First-principles data

Fe3Co2Ni3 (space group P4mm), (110) surface, 5.2 Å film by EAM (force field) -> E_surf 1.80 J/m^2
ScZr4 (space group C2/m, No. 12), Ti_Zr, 1 of 24 replaced by r²SCAN -> average DOS within approximately ±0.4 eV of the Fermi level 1.390 states/eV per atom
NbIr3 (space group Pm-3m), Li substituting for Nb, 1 in 8 by HSE -> average DOS within approximately ±0.4 eV of the Fermi level 0.360 states/eV per atom
TiSi2O6 (space group Cc, No. 9) by GGA-PBEsol -> mean interatomic distance between silicon and its 4 nearest neighbouring atoms 1.627 Å, mean interatomic distance between titanium and its 4 nearest neighbouring atoms 1.801 Å
alpha-Sr2VO4, Mo_V, 1 of 5 replaced by PBEsol+DMFT -> highest long-lived on-site d-electron moment in the paramagnetic (PM) phase 1.196 Bohr magnetons, largest instantaneous d-shell magnetic moment 1.789 Bohr magnetons
Ni3Zn4 (space group P63/m, No. 176), In_Zn (next to 9 Ni and 3 Zn), 1 of 16 replaced by r²SCAN -> cell length a 6.882 Å, length of lattice vector c 4.169 Å, average distance from the dopant site to its 12 nearest neighbors 2.635 Å, volume change per atom 2.271 %
ordered Ta0.5Nb1.5O5 (space group P1, No. 1), V_O^0 (site 9 of 10), 28-atom supercell, referenced to the pure elements by SevenNet-0 (machine-learned potential) -> defect formation enthalpy ΔHf 5.21 eV
Sc2Pt2Ga (space group Immm, No. 71), (100) surface, 8.5 Å thick layer by HISS+SOC (remark: doubtful: it includes the strain energy of another functional's geometry) -> E_surf 1.75 J/m^2
ZrAu2Al (space group Fm-3m, No. 225), (110) surface, 9.3 Å thick layer by LDA -> vacuum work function 4.81 eV
Ta2GaC MAX phase (space group P63/mmc, No. 194), Ag_Ga, 1 of 8 replaced by BEEF-vdW (remark: doubtful: it includes the strain energy of another functional's geometry) -> substitutional energy 1.16 eV
Ag2Bi2O2SSe (space group P4mm), Te substituting for Se, 1 in 4 by HSE06+D3(BJ) -> calculated maximum gap around the Fermi energy 1.158 eV, calculated HOMO-LUMO gap 1.158 eV
Sn5Ge8C (space group Cm, No. 8), V_Ge^0 (site 7 of 8), 42-atom supercell, referenced to the pure elements by LDA (remark: doubtful: it includes the strain energy of another functional's geometry) -> defect formation enthalpy ΔHf 2.10 eV